DFT results

We ran DFT-PBEsol on Te diffusion along the Σ5(210)[001] STGB in fcc Ag (remark: the same calculation in r2SCAN missed its lab check) and found that its migration barrier of the pair of substitutional Te and a vacancy on Ag sites (along [1-20]) is 0.69 eV, its migration barrier of the Te interstitial or interstitialcy (along [001]) is 0.77 eV and its migration barrier of the Te interstitial or interstitialcy (along [1-20]) is 0.75 eV.